First-principles data

When GaIn3O6 [R3, #146] is calculated with WC, the theoretical minimum direct band gap is 1.418 eV. When SrMnCO2 [Pmmm, #47] is calculated with r2SCAN, the net magnetization is 0.0 Bohr magnetons per atom.